DFT results

Cd2SiO4 (C2/m) / HSE06 / average nearest-neighbor distance at the 6-coordinate Si site 1.845 Å
PdSiS4 (No. 12) / r2SCAN+D3(BJ) / average nearest-neighbor distance at the 6-coordinate Si site 2.306 Å
ordered Si0.5Sn0.5O2 (No. 14) / r2SCAN / average nearest-neighbor distance at the 6-coordinate Si site 1.818 Å
SrSiNb2O8 (No. 12) / HSE06 / average nearest-neighbor distance at the 6-coordinate Si site 1.782 Å